Simulation summary

## precursor complex in the gas-phase ligand metathesis of HfCl4 with In(CH3)3 giving Hf(CH3)Cl3 and In(CH3)2Cl, singlet
ωB97X-D3(BJ) results
interatomic distance R(Hf-Cl) for the bond cleaved during the reaction: 2.51 Å
Mayer bond order for the hafnium–chlorine bond that undergoes cleavage in the reaction: 0.68
interatomic distance R(In-C) for the bond cleaved during the reaction: 2.21 Å
Mayer bond order for the indium–carbon bond that undergoes cleavage in the reaction: 0.77
Hf–C separation for the bond created by the reaction: 2.69 Å
MBO of the Hf–C bond that forms in the reaction: 0.33

## homogeneous gas reaction in which Hf(CH3)Cl3 and Al(CH3)3 swap ligands to yield Hf(CH3)2Cl2 and Al(CH3)2Cl
ωB97X-D3(BJ) results
r(Hf–Cl) of the reacting bond in the first reactant: 2.33 Å
Hf-Cl Mayer BO (reacting bond, reactant 1): 1.14
Hirshfeld charge of Hf in the first reactant: 0.68 e
r(Al-C) for the reacting bond of reactant 2: 1.96 Å
Al–C Mayer bond order in the second reactant (reacting bond): 1.05
Hirshfeld partial charge on the Al atom of the second reactant: 0.59 e